According to LAK on r2SCAN geometries, an In atom (with a share of the trapped electrons; neighbours O at 2.14, 2.29 and 2.37 Å; H at 2.16 Å; nearest metal In at 2.96 Å; 1.62 Å from the defect) at an O vacancy holding one H (charge -1; as H on metal; the missing O was bonded to 3 In; nearest metals In at 1.6 Å, In at 2.1 Å, In at 2.2 Å, Ga at 2.9 Å and Ga at 3.5 Å) in a-InGaZnO4 (cooling rate 3 K/ps) (remark: such values missed their lab check, which had only other elements; a learned potential made the glass; metals trap two of the electrons, and in HSE06 such forms are almost never as stable as charge +1) has a ¹¹⁵In NQCC (C_Q) of -419 MHz and a quadrupolar asymmetry parameter ηQ of 0.36.